{"compound": "Ag₄SrSb₂", "space_group": "#166", "system": "point defect V_Sr⁰, μ_Sr at the Sr-rich limit", "method": "r2SCAN meta-GGA", "E_form [eV]": 3.1}
{"compound": "CrO₅P", "space_group": "#85", "method": "r2SCAN+U+rVV10", "volume per atom [Å³/atom]": 11}
{"compound": "Chevrel phase Mo₆CaS₈", "system": "(10-11) surface plane, outermost layer a half-occupied layer of Ca, subsurface S", "method": "r2SCAN meta-GGA", "perpendicular relaxation of the outermost calcium atoms away from the slab's central plane [Å]": -1.20}
{"compound": "Hf2RuPdBi2", "space_group": "I-42d", "system": "O on Bi's site, in the growth that favours it most", "method": "r2SCAN with HSE06 band edges", "formation energy with the Fermi level at midgap [eV]": 4.71}
{"compound": "Heusler GaMnCo₂", "system": "(110) surface plane, outermost layer GaMnCo2, subsurface GaMnCo2", "method": "r2SCAN meta-GGA", "E_vac − E_F [eV]": 4.7}
{"compound": "AlSr₃As₃", "space_group": "#64", "system": "point defect Co_Al", "method": "r2SCAN+rVV10 with HSE06 band edges", "(+/0) defect level above the top of the valence band [eV]": 0.17, "(+/0) defect level below the bottom of the conduction band [eV]": 1.42, "(0/−) defect level above the top of the valence band [eV]": 0.72, "(0/−) defect level below the bottom of the conduction band [eV]": 0.86}
{"compound": "HgS0.238Te0.762", "space_group": "P3221", "system": "random alloy", "method": "HSE06 hybrid DFT", "theoretical electronic band gap E_g with SOC included [eV]": 1.18, "theoretical minimum vertical gap between the valence and conduction bands [eV]": 1.37, "theoretical bowing constant of the band gap [eV]": 0.30}
{"compound": "Li15Ta16O48", "space_group": "R3", "method": "r2SCAN meta-GGA", "formation energy [eV atom⁻¹]": -2.9}